crystal  space group  functional  remark  formation energy [eV per atom]  lab value
WN  Cm, no. 8  RPA@r2SCAN  -  -0.35  WN (phase not stated): formation enthalpy -24 kJ/mol
SrLaAg2Ge2  P-3m1, no. 164  r2SCAN+SOC  -  -0.61  -
Be4IrAl  F-43m, no. 216  RPA@r2SCAN  -  -0.61  -
Ag2CuSbTe4  I-42m  PET-OMat-S (machine-learned potential)  -  -0.05  -
TaW2Si6  C222, no. 21  LDA  doubtful: it includes the strain energy of another functional's geometry  -0.43  -
Cd4SSeTe2  P-42m, no. 111  HSE06  -  -0.66  -
KIrS2  P-3m1, no. 164  LDA  -  -0.96  -
In2AlSb3  P3m1, no. 156  PBEsol  -  -0.07  -
Pt5Li  C2/m, no. 12  BEEF-vdW  doubtful: it includes the strain energy of another functional's geometry  -0.23  -
Ba2NiCd  R3m, no. 160  HSE06  -  -0.09  -
Mg4HgO5  I4/m, no. 87  WC  doubtful: it includes the strain energy of another functional's geometry  -2.29  -
BaSrTe2  R3m  PBEsol+D3(BJ)  doubtful: it includes the strain energy of another functional's geometry  -1.67  -
Ba2Fe2Rh2BiAs3  C2, no. 5  MACE-MPA-0 (machine-learned potential)  doubtful: it relaxed to a cell whose proportions differ from the given one's by over 8%  -0.53  -
Rh3Sb  P63/mmc, no. 194  HSE06  doubtful: it includes the strain energy of another functional's geometry  -0.38  -
AgAlTe2  P-4m2, no. 115  HSE06  -  -0.47  -
MgCd3S2Se2  R3m, no. 160  HSE06  -  -0.83  -